{"compound": "isolated Cu⁰–Cs⁰ atom pair", "system": "spin treatment: unrestricted, state: lowest found", "method": "scalar-relativistic r2SCAN", "expectation value of S² (0.3 Å apart)": 0.00, "expectation value of S² (0.35 Å apart)": 0.00, "expectation value of S² (0.45 Å apart)": 6.01, "expectation value of S² (0.5 Å apart)": 6.00, "expectation value of S² (0.6 Å apart)": 1.01, "expectation value of S² (0.7 Å apart)": 2.00}
{"compound": "isolated I⁰–Bi⁰ atom pair", "system": "spin treatment: unrestricted, state: lowest found", "method": "scalar-relativistic r2SCAN", "expectation value of S² (1.5 Å apart)": 2.01, "expectation value of S² (1.6 Å apart)": 2.01, "expectation value of S² (1.8 Å apart)": 2.01, "expectation value of S² (2 Å apart)": 2.01, "expectation value of S² (2.2 Å apart)": 2.01, "expectation value of S² (2.4 Å apart)": 2.01}
{"compound": "isolated Si⁰–I⁰ atom pair", "system": "spin treatment: unrestricted, state: lowest found", "method": "scalar-relativistic r2SCAN", "expectation value of S² (1.2 Å apart)": 0.77, "expectation value of S² (1.3 Å apart)": 0.76, "expectation value of S² (1.4 Å apart)": 0.76, "expectation value of S² (1.5 Å apart)": 0.76, "expectation value of S² (1.6 Å apart)": 0.76, "expectation value of S² (1.8 Å apart)": 0.76}
{"compound": "an isolated pair of neutral Sn and Re atoms", "system": "lowest electronic state found, spin-unrestricted", "method": "scalar-relativistic r2SCAN", "expectation value of S² (0.9 Å apart)": 0.75, "expectation value of S² (1 Å apart)": 0.75, "expectation value of S² (1.1 Å apart)": 0.76, "expectation value of S² (1.2 Å apart)": 0.76, "expectation value of S² (1.3 Å apart)": 0.76, "expectation value of S² (1.4 Å apart)": 0.84}
{"compound": "an isolated pair of neutral Zn and La atoms", "system": "lowest electronic state found, spin-unrestricted", "method": "scalar-relativistic r2SCAN", "expectation value of S² (1.3 Å apart)": 0.77, "expectation value of S² (1.4 Å apart)": 0.77, "expectation value of S² (1.5 Å apart)": 0.77, "expectation value of S² (1.6 Å apart)": 0.77, "expectation value of S² (1.8 Å apart)": 0.77, "expectation value of S² (2 Å apart)": 3.76}
{"compound": "an isolated pair of neutral Cl and Cs atoms", "system": "lowest electronic state found, spin-unrestricted", "method": "scalar-relativistic r2SCAN", "expectation value of S² (0.25 Å apart)": 2.02, "expectation value of S² (0.3 Å apart)": 2.93, "expectation value of S² (0.35 Å apart)": 0.00, "expectation value of S² (0.4 Å apart)": 0.00, "expectation value of S² (0.45 Å apart)": 0.00, "expectation value of S² (0.5 Å apart)": 2.01}
{"compound": "isolated Ta⁰–Au⁰ atom pair", "system": "spin treatment: unrestricted, state: lowest found", "method": "scalar-relativistic r2SCAN", "expectation value of S² (1.6 Å apart)": 6.01, "expectation value of S² (1.8 Å apart)": 6.02, "expectation value of S² (2 Å apart)": 6.02, "expectation value of S² (2.2 Å apart)": 6.01}
{"compound": "isolated W⁰–Tl⁰ atom pair", "system": "spin treatment: unrestricted, state: lowest found", "method": "scalar-relativistic r2SCAN", "expectation value of S² (1 Å apart)": 0.96, "expectation value of S² (1.1 Å apart)": 3.76, "expectation value of S² (1.2 Å apart)": 3.76, "expectation value of S² (1.3 Å apart)": 3.76, "expectation value of S² (1.4 Å apart)": 3.79, "expectation value of S² (1.5 Å apart)": 4.02}
{"compound": "an isolated pair of neutral Lu and Ir atoms", "system": "lowest electronic state found, spin-unrestricted", "method": "scalar-relativistic r2SCAN", "expectation value of S² (1.6 Å apart)": 0.01, "expectation value of S² (1.8 Å apart)": 0.00, "expectation value of S² (2 Å apart)": 0.00}
{"compound": "isolated Na⁰–Nb⁰ atom pair", "system": "spin treatment: unrestricted, state: lowest found", "method": "scalar-relativistic r2SCAN", "expectation value of S² (1.8 Å apart)": 6.27, "expectation value of S² (2 Å apart)": 12, "expectation value of S² (2.2 Å apart)": 12, "expectation value of S² (2.4 Å apart)": 12, "expectation value of S² (2.6 Å apart)": 6.25}
{"compound": "an isolated pair of neutral Ba and Lu atoms", "system": "lowest electronic state found, spin-unrestricted", "method": "scalar-relativistic r2SCAN", "expectation value of S² (0.4 Å apart)": 0.76, "expectation value of S² (0.45 Å apart)": 0.76, "expectation value of S² (0.5 Å apart)": 1.75, "expectation value of S² (0.6 Å apart)": 1.75, "expectation value of S² (0.7 Å apart)": 0.75, "expectation value of S² (0.8 Å apart)": 0.77}
{"compound": "isolated O⁰–In⁰ atom pair", "system": "spin treatment: unrestricted, state: lowest found", "method": "scalar-relativistic r2SCAN", "expectation value of S² (0.5 Å apart)": 0.75, "expectation value of S² (0.6 Å apart)": 0.76, "expectation value of S² (0.7 Å apart)": 0.75, "expectation value of S² (0.8 Å apart)": 0.75, "expectation value of S² (0.9 Å apart)": 0.75, "expectation value of S² (1 Å apart)": 0.75}
{"compound": "isolated Pd⁰–Ag⁰ atom pair", "system": "spin treatment: unrestricted, state: lowest found", "method": "scalar-relativistic r2SCAN", "expectation value of S² (0.35 Å apart)": 3.80, "expectation value of S² (0.4 Å apart)": 8.78, "expectation value of S² (0.45 Å apart)": 8.85, "expectation value of S² (0.5 Å apart)": 8.77, "expectation value of S² (0.6 Å apart)": 0.76, "expectation value of S² (0.7 Å apart)": 0.76}
{"compound": "isolated H⁰–Zr⁰ atom pair", "system": "spin treatment: unrestricted, state: lowest found", "method": "scalar-relativistic r2SCAN", "expectation value of S² (0.6 Å apart)": 3.76, "expectation value of S² (0.7 Å apart)": 3.76, "expectation value of S² (0.8 Å apart)": 1.31, "expectation value of S² (0.9 Å apart)": 1.35, "expectation value of S² (1 Å apart)": 1.39, "expectation value of S² (1.1 Å apart)": 1.44}
{"compound": "an isolated pair of neutral He and Ir atoms", "system": "lowest electronic state found, spin-unrestricted", "method": "scalar-relativistic r2SCAN", "expectation value of S² (1.4 Å apart)": 0.78, "expectation value of S² (1.5 Å apart)": 0.84, "expectation value of S² (1.6 Å apart)": 1.02, "expectation value of S² (1.8 Å apart)": 3.76, "expectation value of S² (2 Å apart)": 3.75, "expectation value of S² (2.2 Å apart)": 3.75}
{"compound": "isolated Sc⁰–Cs⁰ atom pair", "system": "spin treatment: unrestricted, state: lowest found", "method": "scalar-relativistic r2SCAN", "expectation value of S² (0.25 Å apart)": 2.01, "expectation value of S² (0.3 Å apart)": 2.11, "expectation value of S² (0.35 Å apart)": 1.79, "expectation value of S² (0.4 Å apart)": 2.01, "expectation value of S² (0.45 Å apart)": 2.01, "expectation value of S² (0.5 Å apart)": 2.01}
{"compound": "isolated Rh⁰–Au⁰ atom pair", "system": "spin treatment: unrestricted, state: lowest found", "method": "scalar-relativistic r2SCAN", "expectation value of S² (0.9 Å apart)": 2.02, "expectation value of S² (1 Å apart)": 2.03, "expectation value of S² (1.1 Å apart)": 2.02, "expectation value of S² (1.2 Å apart)": 6.01, "expectation value of S² (1.3 Å apart)": 6.01, "expectation value of S² (1.4 Å apart)": 2.19}
{"compound": "isolated Mg⁰–Os⁰ atom pair", "system": "spin treatment: unrestricted, state: lowest found", "method": "scalar-relativistic r2SCAN", "expectation value of S² (2 Å apart)": 6.05, "expectation value of S² (2.2 Å apart)": 6.06, "expectation value of S² (2.4 Å apart)": 6.08}
{"compound": "isolated K⁰–Sb⁰ atom pair", "system": "spin treatment: unrestricted, state: lowest found", "method": "scalar-relativistic r2SCAN", "expectation value of S² (2 Å apart)": 0.00, "expectation value of S² (2.2 Å apart)": 0.00, "expectation value of S² (2.4 Å apart)": 2.01, "expectation value of S² (2.6 Å apart)": 2.01, "expectation value of S² (2.8 Å apart)": 2.01}
{"compound": "isolated Ca⁰–Rb⁰ atom pair", "system": "spin treatment: unrestricted, state: lowest found", "method": "scalar-relativistic r2SCAN", "expectation value of S² (0.25 Å apart)": 0.77, "expectation value of S² (0.3 Å apart)": 0.79, "expectation value of S² (0.35 Å apart)": 0.81, "expectation value of S² (0.4 Å apart)": 0.75, "expectation value of S² (0.45 Å apart)": 0.75, "expectation value of S² (0.5 Å apart)": 0.75}
{"compound": "isolated Xe⁰–Xe⁰ atom pair", "system": "spin treatment: unrestricted, state: lowest found", "method": "scalar-relativistic r2SCAN", "expectation value of S² (0.8 Å apart)": 12.01, "expectation value of S² (0.9 Å apart)": 2.00, "expectation value of S² (1 Å apart)": 2.00, "expectation value of S² (1.1 Å apart)": 2.00, "expectation value of S² (1.2 Å apart)": 2.00, "expectation value of S² (1.3 Å apart)": 2.01}
{"compound": "an isolated pair of neutral Co and Tc atoms", "system": "lowest electronic state found, spin-unrestricted", "method": "scalar-relativistic r2SCAN", "expectation value of S² (0.6 Å apart)": 6.03, "expectation value of S² (0.7 Å apart)": 6.03, "expectation value of S² (0.8 Å apart)": 6.03, "expectation value of S² (0.9 Å apart)": 6.09, "expectation value of S² (1 Å apart)": 2.04, "expectation value of S² (1.1 Å apart)": 2.10}
{"compound": "isolated Ne⁰–Sr⁰ atom pair", "system": "spin treatment: unrestricted, state: lowest found", "method": "scalar-relativistic r2SCAN", "expectation value of S² (0.2 Å apart)": 2.00, "expectation value of S² (0.25 Å apart)": 2.00, "expectation value of S² (0.3 Å apart)": 1.00, "expectation value of S² (0.35 Å apart)": 1.00, "expectation value of S² (0.4 Å apart)": 1.00, "expectation value of S² (0.45 Å apart)": 1.00}
{"compound": "an isolated pair of neutral Se and Mo atoms", "system": "lowest electronic state found, spin-unrestricted", "method": "scalar-relativistic r2SCAN", "expectation value of S² (0.3 Å apart)": 1.00, "expectation value of S² (0.35 Å apart)": 0.00, "expectation value of S² (0.4 Å apart)": 0.00, "expectation value of S² (0.45 Å apart)": 2.01, "expectation value of S² (0.5 Å apart)": 2.00, "expectation value of S² (0.6 Å apart)": 0.00}
{"compound": "isolated H⁰–Lu⁰ atom pair", "system": "spin treatment: unrestricted, state: lowest found", "method": "scalar-relativistic r2SCAN", "expectation value of S² (0.7 Å apart)": 0.00, "expectation value of S² (0.8 Å apart)": 0.00, "expectation value of S² (0.9 Å apart)": 0.00, "expectation value of S² (1 Å apart)": 0.00, "expectation value of S² (1.1 Å apart)": 0.00, "expectation value of S² (1.2 Å apart)": 0.00}
{"compound": "isolated H⁰–La⁰ atom pair", "system": "spin treatment: unrestricted, state: lowest found", "method": "scalar-relativistic r2SCAN", "expectation value of S² (0.25 Å apart)": 0.01, "expectation value of S² (0.3 Å apart)": 0.01, "expectation value of S² (0.35 Å apart)": 0.00, "expectation value of S² (0.4 Å apart)": 0.00, "expectation value of S² (0.45 Å apart)": 0.00, "expectation value of S² (0.5 Å apart)": 0.41}
{"compound": "isolated Na⁰–I⁰ atom pair", "system": "spin treatment: unrestricted, state: lowest found", "method": "scalar-relativistic r2SCAN", "expectation value of S² (0.5 Å apart)": 2.01, "expectation value of S² (0.6 Å apart)": 0.00, "expectation value of S² (0.7 Å apart)": 0.00, "expectation value of S² (0.8 Å apart)": 0.00, "expectation value of S² (0.9 Å apart)": 0.00, "expectation value of S² (1 Å apart)": 0.00}
{"compound": "an isolated pair of neutral Nb and Re atoms", "system": "lowest electronic state found, spin-unrestricted", "method": "scalar-relativistic r2SCAN", "expectation value of S² (0.8 Å apart)": 0.72, "expectation value of S² (0.9 Å apart)": 0.35, "expectation value of S² (1 Å apart)": 0.22, "expectation value of S² (1.1 Å apart)": 0.25, "expectation value of S² (1.2 Å apart)": 0.28, "expectation value of S² (1.3 Å apart)": 0.29}
{"compound": "an isolated pair of neutral Si and K atoms", "system": "lowest electronic state found, spin-unrestricted", "method": "scalar-relativistic r2SCAN", "expectation value of S² (0.45 Å apart)": 0.75, "expectation value of S² (0.5 Å apart)": 0.75, "expectation value of S² (0.6 Å apart)": 0.75, "expectation value of S² (0.7 Å apart)": 0.75, "expectation value of S² (0.8 Å apart)": 3.77, "expectation value of S² (0.9 Å apart)": 3.78}
{"compound": "isolated Te⁰–W⁰ atom pair", "system": "spin treatment: unrestricted, state: lowest found", "method": "scalar-relativistic r2SCAN", "expectation value of S² (0.9 Å apart)": 0.00, "expectation value of S² (1 Å apart)": 0.00, "expectation value of S² (1.1 Å apart)": 0.00, "expectation value of S² (1.2 Å apart)": 0.00, "expectation value of S² (1.3 Å apart)": 0.00, "expectation value of S² (1.4 Å apart)": 2.01}
{"compound": "an isolated pair of neutral S and Pt atoms", "system": "lowest electronic state found, spin-unrestricted", "method": "scalar-relativistic r2SCAN", "expectation value of S² (0.3 Å apart)": 0.00, "expectation value of S² (0.35 Å apart)": 0.00, "expectation value of S² (0.4 Å apart)": 0.00, "expectation value of S² (0.45 Å apart)": 0.00, "expectation value of S² (0.5 Å apart)": 0.00, "expectation value of S² (0.6 Å apart)": 0.00}
{"compound": "isolated Sb⁰–Hg⁰ atom pair", "system": "spin treatment: unrestricted, state: lowest found", "method": "scalar-relativistic r2SCAN", "expectation value of S² (2.6 Å apart)": 3.76, "expectation value of S² (2.8 Å apart)": 3.76, "expectation value of S² (3 Å apart)": 3.76}